First-principles data

[DFT (PBE)] ScPt3 (Pm-3n): net magnetization = 0.00 Bohr magnetons per atom
[DFT (PBE)] AgGaSeS (Cc): density = 5.03 g/cm^3, E_hull (compound itself excluded from the hull) = 4 meV atom⁻¹, atomization energy per atom = 3.19 eV per atom
[r2SCAN meta-GGA] dysprosium copper sulfide DyCu₃S₃ (R3̄): density = 6.13 g/cm^3, E_hull (compound itself excluded from the hull) = -3 meV atom⁻¹; vs expt.: DyCu3S3 (trigonal, P-3): density 5.94 g/cm³ (pycnometric)
[r2SCAN+rVV10] cadmium tin selenide Cd₂SnSe₄ (Imma): net magnetization = 0.00 Bohr magnetons per atom
[r2SCAN+rVV10] KMn₂AsS (I4mm): calculated band gap = 0.73 eV
[r2SCAN meta-GGA] thallium chromium telluride Tl₃CrTe₃ (P6₃/m): net magnetization = 0.00 Bohr magnetons per atom
[DFT (PBE)] Ho-Au compound HoAu₃ (Pm3̄m): ΔH_f = -0.57 eV per atom
[r2SCAN meta-GGA] Cs₂SiTe₃O₁₂ (R3̄m): ΔH_f = -1.59 eV per atom